[DFT (r2SCAN)] Ca3Si2O7 (P21/c): rms vibrational amplitude of calcium along a single axis at T = 0 K = 0.048 Å, rms vibrational amplitude of silicon along a single axis at T = 0 K = 0.042 Å, rms vibrational amplitude of oxygen along a single axis at T = 0 K = 0.059 Å
[r2SCAN+rVV10] monoclinic Na₂H₂P₂O₆·6H₂O (C2/c, no. 15): rms vibrational amplitude of sodium along a single axis at T = 0 K = 0.068 Å, rms vibrational amplitude of hydrogen along a single axis at T = 0 K = 0.138 Å, rms vibrational amplitude of phosphorus along a single axis at T = 0 K = 0.047 Å, rms vibrational amplitude of oxygen along a single axis at T = 0 K = 0.072 Å
[DFT (r2SCAN)] trigonal BBa₂BrO₃ (P3̄m1, no. 164): rms vibrational amplitude of barium along a single axis at T = 0 K = 0.038 Å, rms vibrational amplitude of boron along a single axis at T = 0 K = 0.055 Å, rms vibrational amplitude of oxygen along a single axis at T = 0 K = 0.063 Å, rms vibrational amplitude of bromine along a single axis at T = 0 K = 0.051 Å
[DFT (r2SCAN)] LN-type zinc metastannate: rms vibrational amplitude of zinc along a single axis at T = 0 K = 0.043 Å, rms vibrational amplitude of tin along a single axis at T = 0 K = 0.030 Å, rms vibrational amplitude of oxygen along a single axis at T = 0 K = 0.054 Å
[DFT (r2SCAN)] cubic Y₃Sc₂Ga₃O₁₂ (YSGG) (Ia3̄d, no. 230): rms vibrational amplitude of yttrium along a single axis at T = 0 K = 0.036 Å, rms vibrational amplitude of scandium along a single axis at T = 0 K = 0.039 Å, rms vibrational amplitude of gallium along a single axis at T = 0 K = 0.036 Å, rms vibrational amplitude of oxygen along a single axis at T = 0 K = 0.054 Å
[r2SCAN+U] orthorhombic Co₂La₂O₅ (Pnma, no. 62): rms vibrational amplitude of lanthanum along a single axis at T = 0 K = 0.037 Å, rms vibrational amplitude of cobalt along a single axis at T = 0 K = 0.042 Å, rms vibrational amplitude of oxygen along a single axis at T = 0 K = 0.062 Å
[r2SCAN+rVV10] BaCd2P2 (P-3m1): rms vibrational amplitude of barium along a single axis at T = 0 K = 0.038 Å, rms vibrational amplitude of cadmium along a single axis at T = 0 K = 0.043 Å, rms vibrational amplitude of phosphorus along a single axis at T = 0 K = 0.051 Å
[r2SCAN+rVV10] triclinic Ag₂S₃SeSnSr (P1, no. 1): rms vibrational amplitude of silver along a single axis at T = 0 K = 0.053 Å, rms vibrational amplitude of strontium along a single axis at T = 0 K = 0.052 Å, rms vibrational amplitude of tin along a single axis at T = 0 K = 0.040 Å, rms vibrational amplitude of selenium along a single axis at T = 0 K = 0.047 Å, rms vibrational amplitude of sulfur along a single axis at T = 0 K = 0.058 Å
[DFT (r2SCAN)] AgCuHgSiSe4 (I-4): rms vibrational amplitude of silver along a single axis at T = 0 K = 0.055 Å, rms vibrational amplitude of copper along a single axis at T = 0 K = 0.056 Å, rms vibrational amplitude of mercury along a single axis at T = 0 K = 0.047 Å, rms vibrational amplitude of silicon along a single axis at T = 0 K = 0.049 Å, rms vibrational amplitude of selenium along a single axis at T = 0 K = 0.045 Å
[DFT (r2SCAN)] tetragonal Se₄SiZn₂ (I4̄2m, no. 121): rms vibrational amplitude of zinc along a single axis at T = 0 K = 0.049 Å, rms vibrational amplitude of silicon along a single axis at T = 0 K = 0.048 Å, rms vibrational amplitude of selenium along a single axis at T = 0 K = 0.043 Å
[DFT (r2SCAN)] SrIn2N2 (P63/mmc): rms vibrational amplitude of strontium along a single axis at T = 0 K = 0.038 Å, rms vibrational amplitude of indium along a single axis at T = 0 K = 0.035 Å, rms vibrational amplitude of nitrogen along a single axis at T = 0 K = 0.056 Å
[DFT (r2SCAN)] BiTiSbO6 (P-31c): rms vibrational amplitude of bismuth along a single axis at T = 0 K = 0.034 Å, rms vibrational amplitude of titanium along a single axis at T = 0 K = 0.041 Å, rms vibrational amplitude of antimony along a single axis at T = 0 K = 0.031 Å, rms vibrational amplitude of oxygen along a single axis at T = 0 K = 0.057 Å